First-principles data

Crystal & Case & Theory & Remark & Energy referenced to the AbC AcB stacking order [meV per unit cell] & Interlayer distance between facing atomic planes [angstrom] \\
\hline
antiparallel bilayer of PtS2 on HfS2 in AbC CbA stacking & stacking listed bottom to top, anions in uppercase, layers strained to a common in-plane lattice constant & rev-vdW-DF2 & not checked against measurements; sensitive to the choice of valence shells & 77.38 & 3.535 \\